DFT results

compound, space group, method, remark, result
Cu2InRh, "Pmm2, No. 25", HSE06, -, volume per atom 14.7 Å³/atom
zinc metastannate, "Amm2, No. 38", LDA, without LO-TO splitting, maximum zone-center phonon frequency (no LO-TO splitting) 733 cm⁻¹
Hg2MgS3, "Cc, No. 9", PET-OMAD-S (machine-learned potential), -, ΔE_f -0.59 eV/atom
ordered Cd0.5Hg0.5Se, "Imma, No. 74", HSE06, -, density of states within about 0.4 eV of the Fermi energy 0.158 states/eV per atom